First-principles data

Task: estimate the HSE06 on r²SCAN geometries result for an O atom (bonded to 3 Ga at 1.86 to 1.95 Å) in amorphous indium gallium zinc oxide with an atomic ratio of In:Ga:Zn = 1:4:1 (sample 8, generated by quenching, no defect introduced) (remark: such values missed their lab check; a learned potential made the glass).
Answer: ¹⁷O quadrupole coupling constant (C_Q) 6.25 MHz

Q: What does r²SCAN molecular dynamics give for the recoil ejection of HfCl from the surface of amorphous HfO2 with 6.7 OH per nm², then modified (OH replaced by Cl: 6.7 per nm²) (kick along the outward normal to the group HfCl as a whole, which has 2 Hf-O and 3 Hf-Cl bonds to the surface and whose Hf lies 2.37 Å below the highest atom, 1.19 nm² cell at 0 K, one trajectory after a recoil of 15.26 eV, the departing fragment being the kicked atoms with any ligands that hung on them, less any that have broken away) (remark: a learned potential made the glass)?
A: The drag-back force on the escaping fragment at 158.71 fs is 1.47 eV/Å, the drag-back force on the escaping fragment at 197.01 fs is 3.14 eV/Å and the drag-back force on the escaping fragment at 240.72 fs is 0.31 eV/Å.

Q: What does DD-RSH-CAM give for platinum on the dysprosium site in Dy2O3 [Ia-3] (on the 24d site with 6 O neighbours at a mean 2.28 Å) (remark: a charge may not be stable)?
A: The ZPL position for hole capture by a center of charge 0 is 3.44 eV, the relaxation energy E_rel (hole capture, initial charge 0) is 2.06 eV, the mean phonon energy ħω for hole capture at q = 0 is 41 meV, the lower-bound Huang-Rhys factor for capture of a hole by the defect with charge 0 is 50.4, the ΔEb (classical, nonradiative hole capture, q = 0) is 0.23 eV and the peak emission energy Eem for hole capture at charge 0 (if radiative) is 1.38 eV.

Task: estimate the r2SCAN meta-GGA result for a Si_Hf-H_i pair in hafnon (hafnium orthosilicate) (ground-state configuration in each charge state) (remark: not checked against measurements).
Answer: relaxation volume of the defect with charge +2, electron chemical potential at the VBM -4.4 Å^3 and relaxation volume in charge state +2 with the Fermi level at the conduction band minimum 3.5 Å^3

Task: estimate the HSE06 ΔSCF result for a Si atom (bonded to 1 H at 1.49 Å and 3 O at 1.62 to 1.64 Å; bonded to the added H; 1.5 Å into the amorphous HfO2 from the SiO2/HfO2 interface nearest the channel's upper face) at an O vacancy with added H (charge +1; at the SiO2/HfO2 interface nearest the channel's upper face) in a stack of HfO2/SiO2 (La-doped) on Si(001) (remark: atoms' shifts narrowly missed their lab check; one small model of the interface; includes a wider rearrangement of the stack; atoms move off their sites; the frozen core made Si's shifts 12% too large in test molecules; includes this model's interface dipole).
Answer: Si 2p binding energy minus its mean over interior atoms of the silicon without the defect 2.79 eV

Q: What does HSE06 hybrid DFT give for a Mg_Si-Na_i pair in alpha-quartz silicon dioxide [P3_221, trigonal] (ground-state configuration in each charge state) (remark: not checked against measurements)?
A: The relaxation volume of the defect with charge -1, electron chemical potential at the VBM is 34.8 Å^3, the relaxation volume in charge state -1 with the Fermi level at the conduction band minimum is 18.0 Å^3, the strain derivative of the defect formation energy, dE_f/dε, for biaxial tension in the (001) plane, q = -1, EF at the VBM is -170 meV/%, the strain derivative of the defect formation energy for uniaxial stress along [100] (tensile strain positive), charge state -1, EF at the VBM, minimum over defect orientations is -129 meV/% and the max ∂E_form/∂ε for [100] uniaxial stress, tension positive, maximum taken over orientations, charge state q = -1, εF = VBM is -43 meV/%.

Task: estimate the r2SCAN meta-GGA result for a Zn_Cu-H_i pair in cuprite dicopper oxide (ground-state configuration in each charge state) (remark: not checked against measurements).
Answer: relaxation volume of the defect with charge +1, electron chemical potential at the VBM 3.8 Å^3 and relaxation volume in charge state +1 with the Fermi level at the conduction band minimum 6.7 Å^3

Q: What does DD-RSH-CAM give for the C_Se defect in monoclinic arsenic(III) selenide (4e position, CN = 2 (As), average neighbour distance 2.41 Å) (remark: a lower state may be missing)?
A: The E(2+/0) - E_VBM is 0.30 eV and the E_CBM - E(2+/0) is 1.85 eV.

Q: What does PBEsol on HSE06 geometries give for the Pd_Ti defect in tetragonal strontium titanium oxide [I4/mcm, tetragonal] (charge -1, spin 1/2, about C1 symmetry, nucleus: O with 1 Ti at 1.82 Å, 1 Pd at 2.13 Å and 3 Sr at 2.56 to 2.76 Å, 2.13 Å from the atom with the most spin, mean of 2 alike) (remark: some of the distortion may be the host's own)?
A: The isotropic hyperfine interaction with the oxygen-17 nucleus is -92.0 MHz, the anisotropic ¹⁷O hyperfine coupling constant b (A∥ = a + 2b) is -18.9 MHz, the ¹⁷O quadrupolar coupling constant CQ is -2.51 MHz and the net unpaired spin inside the atomic Voronoi polyhedron is 0.124 electrons.

Q: What does r2SCAN meta-GGA give for an In atom (bonded to 6 O; 3.77 Å from the defect) at an O vacancy (charge +2; the missing O was bonded to 2 In and 1 Ga; nearest metals Ga at 1.9 Å, In at 2.5 Å, In at 2.8 Å, In at 3.2 Å and In at 3.6 Å) in a-InGaO (In:Ga = 2:1) (remark: such values missed their lab check, which had only other elements; a learned potential made the glass; includes a lasting rearrangement of the glass)?
A: The C_Q (e²qQ/h) of ¹¹⁵In is -326 MHz and the electric-field-gradient (EFG) asymmetry η is 0.24.

Task: estimate the DFT (PBEsol) result for the band of the twist of CH2 bonded to two C (the lower in wavenumber of 2 such; one mode per cell) at the reacting site after the step Ru(chd)(CO)3 → Ru(chd)(CO)2* + CO (chd = 1,3-cyclohexadiene) on hydroxylated α-Al2O3(0001), with 15.3 bridging OH per nm² (1.4 nm² cell) (remark: such values missed their lab check in r2SCAN+rVV10; the product may have lower forms).
Answer: harmonic normal-mode frequency 1157 1/cm

Q: What does DD-r²SCAN give for a Cl_O-Ge_Zr pair in monoclinic zirconium oxide (ground-state configuration in each charge state) (remark: not checked against measurements)?
A: The E(+/−) - E_VBM is 4.39 eV, the pressure coefficient of the (+1/-1) transition level relative to the valence band maximum is 8 meV/GPa and the pressure coefficient of the (+1/-1) transition level relative to the conduction band, as depth below the CBM is -6 meV/GPa.

Task: estimate the HSE06 hybrid DFT result for the Na_Si defect in β-carborundum (remark: a further charge may be stable).
Answer: highest stable defect charge state 1 e

Q: What does r²SCAN on HSE06 geometries give for a S_O-V_O pair in zinc(II) oxide (charge +1, spin 1/2, about Cs symmetry, nucleus: Zn with 2 O at 1.93 Å and 1 S at 2.24 Å, with the most spin) (remark: this charge is never the stable one)?
A: The quadrupole coupling constant of ⁶⁷Zn is 31.5 MHz and the net unpaired spin inside the atomic Voronoi polyhedron is 0.182 electrons.

Task: estimate the HSE06 + transition-state theory with r²SCAN prefactors result for V_O in low-density a-InGaZnO4 (4.75 g/cm³) (model 8 (168 atoms/cell)) (remark: a learned potential made the glass; not checked against measurements; corrected for the glass's own relaxation; a lower path may be missing).
Answer: log₁₀(D / cm² s⁻¹) in charge state +2 at 100 °C -20.9, log₁₀(D / cm² s⁻¹) in charge state +2 at 200 °C -17.0, log₁₀(D / cm² s⁻¹) in charge state +2 at 300 °C -14.5 and log₁₀(D / cm² s⁻¹) in charge state +2 at 400 °C -12.7

Task: estimate the r2SCAN meta-GGA result for a single O atom inserted into amorphous Cu50Ta50 (one cell, lowest-energy site, 5 × Ta at 2.08, 2.16, 2.20, 2.20, 2.21 Å, zero-point energy not included) (remark: not checked against measurements; the glass itself settled at a site, which makes this unsure; a most stable site has a host atom moved to another place, and a lower one may have been missed; a learned potential made the glass).
Answer: lowest site solution energy per atom referenced to gaseous O2 in its triplet state -4.30 eV

Task: estimate the HSE06 hybrid DFT result for N_O near the a-Al2O3/a-InGa3Zn2O8 interface (distance to interface 1 = 2.5 Å, in a-InGa3Zn2O8, nearest neighbors 2 × Ga, 2 × Zn) (remark: one site in one model; the glass itself may hold the carrier; includes a wider rearrangement of the stack; not converged with the cell's size; an unsure charge correction; this method missed its lab check).
Answer: +5/-1 CTL referenced to the VBM of amorphous InGa3Zn2O8 2.22 eV, trap level (+5/-1) below EC of a-InGa3Zn2O8 0.64 eV, +5/-1 CTL referenced to the VBM of amorphous Al2O3 1.97 eV and trap level (+5/-1) below EC of a-Al2O3 3.46 eV

Task: estimate the ωB97M-V/SMD//B3LYP-D4 with no outer waters result for the aqueous conversion of [Ce(C6H5O3)(H2O)6]²⁺ (dodecahedral, doublet, ligand bound by 1 carbonyl O and 1 phenolic O) to [Ce(C6H5O3)(H2O)7]²⁺ (capped square antiprismatic, doublet, ligand bound by 1 carbonyl O and 1 phenolic O) (balanced by liquid water; ligand, in any protonation state: maltolate) (remark: not checked against measurements).
Answer: standard ΔG at 25 °C 3.2 kJ/mol

Task: estimate the r2SCAN meta-GGA result for Cu substituting for Co at the Σ3 (112)[1-10] symmetric tilt grain boundary in fluorite CoSi2 (most stable site, one solute atom per 1.04 nm²).
Answer: shortest Cu-Si distance from the solute 2.31 Å, shortest Cu-Co distance from the solute 2.41 Å, q_Bader of the Cu solute -0.65 e and V_Vor(Cu solute) 11.7 Å^3

Q: What does r2SCAN meta-GGA give for an In atom (with a share of the trapped electrons; neighbours O at 2.10, 2.20, 2.27, 2.40 and 2.53 Å; nearest metal In at 3.00 Å; 1.9 Å from the defect) at an O vacancy (charge 0; the missing O was bonded to 3 In and 1 Ga; nearest metals In at 1.9 Å, In at 2.1 Å, In at 2.4 Å, Ga at 2.4 Å and Ga at 3.7 Å) in amorphous indium gallium zinc oxide with an atomic ratio of In:Ga:Zn = 3:2:1 (remark: not checked against measurements; a learned potential made the glass; it may ionize in a larger cell; with the core hole its sign may differ)?
A: The In 1s binding energy shift without final-state effects, relative to the In average in the defect-free film is 0.11 eV and the ΔEB(In 1s, initial state) with respect to the same site in the defect-free cell is 0.17 eV.

Task: estimate the transition-state theory on r²SCAN+rVV10 result for the reaction CoCp2 → Co(C5H5)* + C5H5* (dissociative adsorption) on clean TiN(100) (1.16 nm² supercell) (remark: this method missed its lab check on barriers; its electronic state is in doubt).
Answer: log10 k (s⁻¹) for barrier crossing from the adsorbed state, 100 °C 5.2, log10 k (s⁻¹) for barrier crossing from the adsorbed state, 200 °C 6.8, log10 k (s⁻¹) for barrier crossing from the adsorbed state, 300 °C 7.9 and log10 k (s⁻¹) for barrier crossing from the adsorbed state, 400 °C 8.6

Task: estimate the r2SCAN meta-GGA result for a substrate-free layer, 1.31 nm thick, parallel to the (110) plane of Ru2Al3 [I4/mmm, tetragonal] (6-atomic-layer-thick film) (remark: this method missed its lab check on elements' work functions).
Answer: work function 4.60 eV

Task: estimate the ωB97X-D3(BJ) result for the gas-phase complex formed between Zn(C2H5)2 and (CH3)3CNH2 before protolysis releases C2H6 and leaves Zn((CH3)3CNH)(C2H5) (spin multiplicity 1).
Answer: ΔS(298 K, 1 bar) relative to separated reactants -176.6 J/(mol K) and Hirshfeld partial charge summed over the first reactant's atoms -0.20 e

Task: estimate the rev-vdW-DF2 result for an ordered monolayer of the phosphonic acid C18H39O3P (R-PO(OH)2 → RPO3H* + ½ H2, R = octadecyl) on clean W(110) (coverage 4.72 molecules nm⁻², 1 per surface cell) (remark: this kind of calculation missed its lab check; such changes were mostly too negative).
Answer: Φ_coated − Φ_uncoated -3.16 eV

Q: What does HSE06 on r²SCAN geometries give for cubic BN (F-43m) with C on 1.56% of the B sites (1.3×10²¹ cm⁻³) (periodic array of neutral dopants, at the undoped r2SCAN lattice, site symmetry 3m, no spin-orbit coupling) (remark: not checked against measurements)?
A: The calculated mean energy of the majority-spin C p level in the gap above the valence band edge is 3.52 eV, the calculated E − EV at the bottom of the majority-spin C p gap level is 3.33 eV, the calculated top of the majority-spin C p impurity band in the band gap, measured from the valence band maximum is 3.65 eV, the occupation of the in-gap majority-spin C p state is 100 % and the C character of the majority-spin C p level in the band gap is 45 %.

Q: What does r²SCAN+rVV10 give for HBr/GaP(110), clean surface (non-dissociative adsorption, θ = 0.80 nm⁻²) (remark: at best metastable, as a reacted form is lower in r2SCAN+rVV10)?
A: The surface deformation energy is 0.04 eV, the distortion energy of the adsorbate, E_dist,ads is 0.00 eV, the interaction term of the adsorption energy, with adsorbate and surface in their deformed geometries is -0.47 eV, the Ec^nl contribution to E_ads is -0.15 eV, the ΔZPE of adsorption is 0.04 eV and the highest harmonic vibrational frequency of the adsorbate is 2542 1/cm.

Task: estimate the HSE06 (partly with r²SCAN force constants) + T-matrix and Boltzmann transport result for the B_In defect in indium(III) nitride (+1 charge state, 1 unpaired spin, B displaced from the lattice site, 1×10²⁰ defects per cm³, at 300 K, within the relaxation time approximation, without phonon-carrier scattering) (remark: the same calculation in r2SCAN missed its lab check on dopants that give free carriers; the defect's scattering is probably a little low; leaves out scattering by the defect's spin or reorientation; from a small supercell, whose images affect the defect strongly).
Answer: frequency at which the cumulative κL reaches 50% of its total 1.4 THz and phonon mean free path at 50% cumulative thermal conductivity 480 nm

Task: estimate the r2SCAN meta-GGA result for C on O's site in MgO [Fm-3m] (net spin 0 μB at charge +4 and 1 μB at charge +3) (remark: it has rearranged away from the named sites; one charge is never the lowest (negative U); an unsure charge correction; the carrier changes its orbital on the way; such barriers missed their lab check, and real ones can be far lower).
Answer: Eb (Marcus), electron capture, q = +4 0.42 eV, classical barrier for hole capture at charge state +3 (configuration-coordinate diagram) 0.16 eV and nonradiative hole capture barrier in the Marcus approximation, charge state +3 before capture 0.16 eV

Q: What does RPBE//rev-vdW-DF2 give for AlCl3* decomposition to AlCl2* + Cl* over Al/Sc-terminated Al3Sc(111) with 10.3 atoms/nm² of predeposited scandium (supercell area of 1.16 nm²) (remark: the program warned about an electronic state; an adsorbed state may be short-lived; it may split as it lands; the surface itself rearranges)?
A: The activation energy from the adsorbed reactant is 0.10 eV.

Q: What does optB88-vdW//rev-vdW-DF2 give for the reaction Al(C2H5)3* → Al(C2H5)2* + C2H5* on Al-terminated γ-TiAl(110) precovered with 2.9 CH3CH(CH3)O per nm² (supercell area of 1.37 nm²) (remark: the same calculation in rev-vdW-DF2 missed its lab check on clean surfaces' barriers; it may split as it lands; the saddle has no imaginary mode on a rigid slab)?
A: The activation energy from the adsorbed reactant is 0.20 eV.

Q: What does PBEsol ΔSCF on r²SCAN+rVV10 geometries give for a surface Ni atom (bonded to H and 4 Si, and to Si of the adsorbate; 0.2 Å above the adsorbate-free surface's top heavy atom) beside intact adsorbed SiH3(NEt2) on clean NiSi(010) surface (indexed in Pnma with b as the shortest axis) (θ = 0.89 nm⁻²) (remark: its lab check passed, but had no case like this; the thin slab distorts; the surface is metastable, as it has a lower form)?
A: The ΔEB(Ni 2p3/2) relative to the substrate line is 0.01 eV.

Q: What does ωB97M-V//r²SCAN+rVV10 give for the etch reaction SrF2(s) + Hdmae(g) → SrF(dmae)(g) + HF(g) (dmae = 2-dimethylaminoethoxide) of bulk SrF2 crystal [Fm-3m] (remark: only r2SCAN+rVV10 has a lab check's verdict)?
A: The total reaction energy per atom removed is 4.92 eV.